Computed values

We ran DFT (PBE) on hexagonal tungsten silicide (0001) in P6222 (11.1-Å-thick slab) and found that its theoretical band gap is 0.00 eV. In the lab, WSi2 (hexagonal, P6222) shows a band gap of 0.4 eV (film, resistivity vs temperature).
When the (111) surface plane of cesium hexabromoselenate(IV) in Fm-3m (12.3-Å-thick slab) is calculated with DFT-LDA (remark: doubtful: it includes the strain energy of another functional's geometry), the surface energy is 0.12 J/m2.
When Li_i× in In2GaAlO6 in P-6m2 (30-atom supercell, elemental reference states) is calculated with RPBE (remark: doubtful: it includes the strain energy of another functional's geometry), the defect formation energy is 1.05 eV.
When Pb_Al in WOs2Al in Fm-3m (substituted fraction x = 1/8) is calculated with DFT (PBE), the substitution energy is 4.69 eV.